First-principles data

crystal  symmetry  functional  result
praseodymium oxybromide  #129  r2SCAN  Pr 5d orbital occupancy per atom 1.3; occupied Pr 5d band centre relative to the VBM -2.05 eV; O 2p orbital occupancy per atom 4.8; occupied O 2p band centre relative to the VBM -1.45 eV; Br 4p orbital occupancy per atom 5.4; occupied Br 4p band centre relative to the VBM -1.44 eV
F3KMnO3P  #14  r2SCAN+U  K 3p orbital occupancy per atom 6.0; occupied K 3p band centre relative to the VBM -11.45 eV; Mn 3d orbital occupancy per atom 4.8; occupied Mn 3d band centre relative to the VBM -3.74 eV; P 3p orbital occupancy per atom 1.0; occupied P 3p band centre relative to the VBM -5.92 eV